Compound	Symmetry	Method	Onset of direct absorption at 1 per μm [eV]	Calculated onset above band gap [eV]	Onset of direct absorption at 10 per μm [eV]	Direct absorption at 589 nm [per μm]	Efficiency of an ideal solar cell 0.5 μm thick by direct absorption [%]
NaAg2GaF8	C2/m, monoclinic	r2SCAN shifted to the HSE06 gap	2.87	0.03	2.98	0.00	6.1
Rb2SrNpO4	P2/m	r2SCAN shifted to the HSE06 gap	3.37	0.27	3.44	0.00	2.2